Simulation summary

CdGeI4 in C2/m, no. 12 / rev-vdW-DF2 (remark: without LO-TO splitting) / highest zone-center phonon 158 cm⁻¹
Li7Nb12S24 in P-1, no. 2 / DFT (PBEsol) (remark: without LO-TO splitting) / highest zone-center phonon 415 cm⁻¹
MnFe5Al4 in P4/mmm, no. 123 / DFT (PBEsol) (remark: doubtful; without LO-TO splitting) / highest zone-center phonon 366 cm⁻¹
Au3Sn4 in R-3m, no. 166 / DFT (PBEsol) (remark: without LO-TO splitting) / highest zone-center phonon 142 cm⁻¹